DFT results

Crystal, Symmetry, Case, Method, Remark, Result, lab value
tetragonal Zr-Ti-Au compound Zr2TiAu, "P4/mmm, #123", "neutral titanium monovacancy (V_Ti), 32 atoms/cell", r²SCAN, -, "near-Fermi-level density of states (DOS, window half-width ≈ 0.4 eV) 0.903 states/eV per atom", -
tetragonal W-Ir-Ga compound WIr2Ga, "P4/mmm, #123", "(110) face, 6.0 Å thin film", DFT-LDA, -, vacuum work function 4.89 eV, -
monoclinic CaAl2SiO6, "Cc, #9", "germanium-on-silicon substitution (Ge_Si), 1 out of 4", r2SCAN+rVV10, doubtful: the cell isn't fully relaxed, theoretical maximum gap around the Fermi energy 5.100 eV; theoretical energy gap between occupied and unoccupied states 5.100 eV, -
B-tantalum(V) oxide, "C2/c, #15", -, r²SCAN, -, theoretical VBM–CBM gap 3.61 eV, Ta2O5 (phase not stated): band gap = 4.0 eV